Computed values

DFT-HSE06 run on InGaSb2(100) [zincblende (110)] on an AgInTe2(110) substrate (remark: not checked against measurements) finished: valence offset (film less substrate) = 0.52 eV, conduction offset (film less substrate) = -0.17 eV
r2SCAN+rVV10 run on Cu2GeTe3(010)/hexagonal CdS(11-20) junction (remark: this method failed a lab check: work of separation) finished: work of separation = 0.35 J/m²
r2SCAN+rVV10 with HSE06 band edges run on RbCl(100) on a PtS(100) substrate finished: valence offset (film less substrate) = -2.93 eV, conduction offset (film less substrate) = 1.79 eV
r2SCAN+rVV10 run on MoO2(010) (tugarinovite type)–In(101) interface finished: spacing = 2.25 Å
DFT-r2SCAN run on crystalline Ag electrode on a-ZrO2, interfacial oxygen 4.5 nm⁻² (remark: a learned potential made the glass; this method failed its lab check) finished: effective work function = 6.044 eV
r2SCAN+rVV10 with HSE06 band edges run on NbAs(101) contact on LuPO4(100) (remark: this method failed a lab check: a barrier's change between two metals on one substrate) finished: electron barrier = 3.51 eV, hole barrier = 4.78 eV
DFT-r2SCAN run on CdS(000-1) covered by Ag finished: interface energy = 0.65 J/m²
DFT-r2SCAN run on SiGe(110) covered by ScCu2Ga finished: interface energy = 0.33 J/m²